1. orthorhombic BaP₄Te₂ (Pnma): r2SCAN m_h* (Fröhlich model) 0.76 mₑ, electron Fröhlich mass 0.58 mₑ
2. tetragonal BaMn₂Sn₂ (I4/mmm): r2SCAN (remark: may be too low, without LO-TO splitting) largest phonon frequency in the Brillouin zone 189 1/cm
3. tetragonal ZnInGaSe₄ (I4̄): r2SCAN+rVV10 phonon contribution to the Helmholtz free energy (T = 50 K) 27 meV per atom, phonon contribution to the Helmholtz free energy (T = 100 K) 22 meV per atom, phonon contribution to the Helmholtz free energy (T = 200 K) 0.0 meV per atom, phonon contribution to the Helmholtz free energy (T = 298 K) -34 meV per atom, phonon contribution to the Helmholtz free energy (T = 600 K) -179 meV per atom, phonon contribution to the Helmholtz free energy (T = 1000 K) -432 meV per atom
4. orthorhombic SrCaZnSb₂ (Cmc2₁): r2SCAN+SOC (remark: The undoped crystal's own electrons and holes change the coefficient by 10 μV/K or more up to 10¹⁹ per cm³ at 600 K and up to 10¹⁹ at 900 K, and the second set's often at heavier doping and lower temperature too. Those values, of which some even have their sign reversed, hang on the gap, and on giving electrons and holes the same relaxation time. r2SCAN usually makes a gap too narrow. HSE06 gives these bands a gap of 0.42 eV) Seebeck coefficient along a at zero doping and T = 300 K -389 uV/K, Seebeck coefficient along a at zero doping and T = 600 K -238 uV/K, Seebeck coefficient along a at zero doping and T = 900 K -187 uV/K, Seebeck coefficient S_b of the undoped material at 300 K 181 uV/K, Seebeck coefficient S_b of the undoped material at 600 K 133 uV/K, Seebeck coefficient S_b of the undoped material at 900 K 124 uV/K
5. hexagonal W₃MoTe₂Se₆ (P6̄m2): HSE06+SOC 600 K thermoelectric power (TEP) without doping -346 uV/K, 900 K thermoelectric power (TEP) without doping -305 uV/K
6. monoclinic AlNbO₄ (P2/c), n-type conduction: HSE06+SOC largest ratio of power factor to scattering time at 300 K 12 ×10¹⁰ W/(m K² s), largest ratio of power factor to scattering time at 600 K 32 ×10¹⁰ W/(m K² s), largest ratio of power factor to scattering time at 900 K 40 ×10¹⁰ W/(m K² s)
7. orthorhombic SrYAl₃O₇ (Cmm2): r2SCAN maximum longitudinal piezoelectric stress coefficient 0.71 C/m², maximum longitudinal piezoelectric strain constant 8.4 pC/N, highest piezoelectric d constant for shear deformation 20.1 pC/N, magnitude of the hydrostatic piezoelectric strain constant 2.3 pC/N, largest longitudinal piezoelectric voltage constant 84.6 mV m/N, maximum thickness-mode electromechanical coupling coefficient k_t² 3.3 %
8. C18H12N6O4Zn (C2), electrons: r2SCAN+SOC (remark: The electrons are so heavy that they may hop rather than move in bands, which the calculation assumes) S (900 K, doping 1e+18 cm⁻³) -768 uV/K, S (900 K, doping 1e+19 cm⁻³) -570 uV/K, S (900 K, doping 1e+20 cm⁻³) -371 uV/K, S (900 K, doping 1e+21 cm⁻³) -168 uV/K
9. monoclinic LiGaAs₂O₇ (C2), holes: r2SCAN+SOC S (900 K, doping 1e+18 cm⁻³) 836 uV/K, S (900 K, doping 1e+19 cm⁻³) 638 uV/K, S (900 K, doping 1e+20 cm⁻³) 440 uV/K, S (900 K, doping 1e+21 cm⁻³) 244 uV/K
10. In7AlAs8 (F-43m): r2SCAN root mean square displacement (RMSD) of aluminum atoms along a single axis at 0 K 5.4 pm, root mean square displacement (RMSD) of aluminum atoms along a single axis at 300 K 10.0 pm, root mean square displacement (RMSD) of arsenic atoms along a single axis at 0 K 4.2 pm, root mean square displacement (RMSD) of arsenic atoms along a single axis at 300 K 9.9 pm, root mean square displacement (RMSD) of indium atoms along a single axis at 0 K 4.2 pm, root mean square displacement (RMSD) of indium atoms along a single axis at 300 K 10.9 pm
11. orthorhombic AlSbO₄ (Cmmm), at 300 K: r2SCAN phonon frequency at which cumulative κ_lat reaches 50% of the total 125 1/cm, phonon frequency at which cumulative κ_lat reaches 90% of the total 313 1/cm
12. hcp Co: r2SCAN orientation-averaged linear CTE (100 K) 9.3 ppm/°C, orientation-averaged linear CTE (200 K) 14.1 ppm/°C, orientation-averaged linear CTE (300 K) 15.4 ppm/°C, orientation-averaged linear CTE (400 K) 16.0 ppm/°C, orientation-averaged linear CTE (500 K) 16.3 ppm/°C, orientation-averaged linear CTE (700 K) 16.6 ppm/°C; vs measured: linear thermal expansion coefficient 12.4 10⁻⁶/K (273 to 373 K)